First-principles data

GaAsO$_3$ (R3m) | hybrid DFT (HSE06) | E$_{form}$ -1.49 eV per atom
NaAlSiSe$_4$ (I$\bar{4}$) | hybrid DFT (HSE06) | volume per atom 27.5 Å³/atom